First-principles data

K3Mn5Al2TiO16 (space group P1) was studied in r2SCAN+rVV10, where its K0 equals 77 GPa.

Within AFQMC on the volume (with the RPA's size correction), NaNbF6 (space group Fm-3m) is found to have a volume from auxiliary-field quantum Monte Carlo of 18.01 Å3/atom and an auxiliary-field quantum Monte Carlo correction to the volume of -1.1 %.

Within r2SCAN+rVV10, NiSc2Se5 (space group P-6m2, No. 187) is found to have a mean atomic volume of 22.3 Å3/atom.

Within r2SCAN+U, SrCuMn2O5 (space group Cmcm, No. 63) is found to have a mass density of 4.89 g cm⁻³ and an E_compound − E_competing phases of 151 meV/atom.

TiMnCo4Ge2 (space group I41/amd, No. 141) was studied in DFT-r2SCAN, where its rigidity modulus equals 106 GPa and its Young's modulus E equals 272 GPa.

Ti5Mn3Co2 (space group R-3m, No. 166) (double counting: fixed, bands: pbesol, kelvin: 600) was studied in PBEsol+DMFT at 600 K with a fixed double counting, paramagnetic, where its paramagnetic DMFT band gap equals 0.0 eV, its mass enhancement m*/m from DFT+DMFT equals 1.28, its linear specific-heat coefficient γ (DMFT, per f.u.) equals 15.1 mJ/(mol K²), its long-lived local magnetic moment (DMFT) equals 0.23 Bohr magnetons and its largest equal-time local moment ⟨m_z²⟩^(1/2) from dynamical mean-field theory (DMFT) equals 1.83 Bohr magnetons.

Within r2SCAN with the coupling to phonons, MoRh8 (space group P-6m2) is found to have a Sommerfeld constant γ from r2SCAN of 36.38 mJ/(mol K²).

Within r2SCAN+rVV10, AlSnO2 (space group I4/mmm, No. 139) is found to have a mean atomic volume of 17.9 Å3/atom.